Compound & Symmetry & Theory & Superconducting temperature by anisotropic Eliashberg theory in r2SCAN [K] \\
\hline
Sc2WC2 & C2/c & anisotropic Eliashberg theory in r2SCAN & 0.2 \\
Sc$_{5}$Ge$_{3}$ & No. 193 & anisotropic Eliashberg theory in r2SCAN & 0.0 \\
Ti$_{6}$C$_{5}$ & No. 12 & anisotropic Eliashberg theory in r2SCAN & 0.0 \\
ThNiAl & P-62m & anisotropic Eliashberg theory in r2SCAN & 0.1 \\
GaPd$_{3}$Nd$_{4}$ & No. 25 & anisotropic Eliashberg theory in r2SCAN & 1.3 \\
PdNiSi$_{2}$ & No. 26 & anisotropic Eliashberg theory in r2SCAN & 0.1 \\
Sc$_{2}$LiO$_{3}$ & No. 71 & anisotropic Eliashberg theory in r2SCAN & 1.9 \\
Sc$_{4}$AsSe$_{3}$ & No. 221 & anisotropic Eliashberg theory in r2SCAN & 2.0 \\